DFT results

Calculations on VRh$_{2}$Al$_{3}$ (No. 123) with r²SCAN yield a formation enthalpy of -0.84 eV/atom.
With r²SCAN, we obtain for ZrNiSb (No. 216) a formation enthalpy of -0.69 eV/atom.
With r²SCAN, we obtain for Sr$_{2}$Pt$_{2}$Zn$_{15}$ (No. 166) a formation enthalpy of -0.31 eV/atom.
Calculations on TiCoRuGe (No. 216) with r²SCAN yield a formation enthalpy of -0.55 eV/atom.